DFT results

1. regular Ge-Ge bond with added H near the GeO2/Ge(001) interface (model 2), 0.0 Å into the Ge from interface 1: TASK (remark: one site in one model; a metastable level in HSE06; the same calculation in HSE06 missed its lab check) trap energy ET − EV for the 0/-1 transition, referenced to the Ge valence band 0.13 eV